First-principles data

We ran optB86b-vdW on As substituting for Si (AsSi) in τ4-FeAl₃Si₂ in Pbcn, orthorhombic (on 1 of 8 sublattice sites) (remark: doubtful: it includes the strain energy of another functional's geometry) and found that its substitution energy E_sub is 0.01 eV.

When the (110) surface plane of NbRh₅In₄ in P4/mmm, tetragonal (8.6-Å-thick slab) is calculated with PBEsol, the work function is 4.56 eV.

We ran rev-vdW-DF2 on the (010) surface plane of double perovskite Ca₂AlTaO₆ (5.4-Å-thick slab) and found that its E_vac − E_CBM is 2.26 eV.

When a neutral Ge interstitial in CdZnGeO4 in I212121 (28-atom cell, from the pure elements) is calculated with vdW-DF-cx (remark: doubtful: it includes the strain energy of another functional's geometry), the defect formation energy is 2.46 eV.

We ran PBEsol on the (110) surface plane of double perovskite CaHe₂ZrF₆ (12.1-Å-thick slab) and found that its calculated min. direct gap is 5.779 eV.

When the (100) surface plane of LaCN₂F in Cmcm, orthorhombic (7.7-Å-thick slab) is calculated with PBEsol, the calculated min. direct gap is 3.116 eV.

When the (11-20) surface plane of ZrCuSn in P6₃mc, hexagonal (6.6-Å-thick slab) is calculated with r2SCAN, the DOS within ~0.2 eV of E_F is 0.763 states/eV per atom.

We ran r2SCAN on Rh₂InSn in I4/mmm, tetragonal and found that its mean atomic volume is 16.7 Å^3/atom.

In experiments on Mg3Bi2 (amorphous), the band gap is 0.15 eV (film). When the (0001) surface plane of magnesium bismuthide in R-3c, rhombohedral (17.2-Å-thick slab) is calculated with HSE06, the calculated energy gap is 0.69 eV.

We ran HSE06 on the (11-20) surface of CsY2TlSe4 in P-6m2 (6.2 Å film) and found that its E_vac − E_CBM is 2.15 eV.

We ran PBEsol+DMFT on Nb substituting for Mo (Nb_Mo) (next to 4 S and 2 Se) in ordered MoVS₁.₅Se₂.₅ in Pm, monoclinic (on 1 of 4 sublattice sites) and found that its maximum PM-phase persistent d-shell moment is 0.490 μB and its largest instantaneous d-electron local moment is 1.853 μB.

We ran PBEsol on Pd₆AuZn₂ in Fmmm, orthorhombic and found that its DOS within ~0.2 eV of E_F is 0.600 states/eV per atom, its G_VRH is 50.88 GPa, its Hill-averaged Young's modulus is 139.7 GPa, its isotropic Poisson ratio (VRH) is 0.373, its polycrystalline longitudinal elastic wave velocity v_l is 4.515 km s⁻¹ and its S-wave velocity of the polycrystalline material is 2.034 km s⁻¹.

We ran HSEsol on the (101) surface plane of Rh₃Si in I4/mcm, tetragonal (6.5-Å-thick slab) and found that its work function is 5.02 eV.

When the (11-20) surface plane of Sc₂SbS in R3m, rhombohedral (9.3-Å-thick slab) is calculated with LDA, the DOS within ~0.2 eV of E_F is 0.410 states/eV per atom.

We ran r2SCAN on a neutral Se antisite on the Ti site (SeTi) (site 1 of 3) in ordered Zr₀.₅Ti₁.₅CSe in P3m1, trigonal (32-atom host supercell) and found that its average outward displacement of the defect's nearest neighbors is 0.146 Å and its greatest distance moved by any host atom is 0.168 Å.

We ran PBEsol on a neutral Mn interstitial (Mnᵢ) in Mn₄FeGe₃ in P-31m, trigonal (32-atom host supercell) (remark: doubtful) and found that its DOS within ~0.4 eV of E_F is 0.788 states/eV per atom, its DOS spin polarization near E_F is -14.80 %, its net μ_spin per cell is 40.75 μB and its largest on-site spin moment is 2.898 μB.

When Sn substituting for Bi (SnBi) in Ga₂SbBi in P-4m2, tetragonal (on 1 of 8 sublattice sites) is calculated with PBEsol, the substitution energy E_sub is 0.04 eV.

When Bi substituting for Si (BiSi) in Ir₃Si in I4/mcm, tetragonal (25% Bi-doped) is calculated with r2SCAN, the lattice parameter a is 5.314 Å, the lattice constant c is 8.198 Å, the mean distance between the dopant and its 8 nearest neighbours is 2.647 Å and the change in cell volume per atom is 5.508 %.

We ran PET-MAD-S 1.6 (machine-learned potential) on Ti substituting for Zr (TiZr) in Zr₂Ni₂Au in P4/mbm, tetragonal (on 1 of 12 sublattice sites) and found that its substitution energy E_sub is 0.37 eV.

When a sheet of ordered Sn₀.₅Ge₀.₅S₀.₅Te₀.₅ in Pm, monoclinic (1L) is calculated with LDA (remark: doubtful), the valence band maximum below the vacuum level is 4.52 eV.

We ran r2SCAN on a (010) film of NbW₂Mo (≈9-Å-thick layer with the outermost Mo substituted by Co, indices in the ordered crystal's lattice basis) (remark: doubtful) and found that its DOS within ~0.2 eV of E_F is 0.970 states/eV per atom.

We ran r²SCAN+SOC on Si₃GeSn₂ in P3m1, trigonal and found that its DOS within ~0.4 eV of E_F is 0.161 states/eV per atom.

When Co₂Ni₄Al₉ in R3, rhombohedral is calculated with BEEF-vdW, the ΔE_f is -0.54 eV per atom.

We ran HSE06 on the (100) surface plane of ordered ZnS₀.₄Se₀.₂Te₀.₄ in I-4m2, tetragonal (8.1-Å-thick slab) and found that its average nearest-neighbor distance ⟨d_NN⟩ is 2.412 Å, its distance between the top and bottom atomic planes of the slab is 7.005 Å and its minimum distance between any two atoms is 2.288 Å.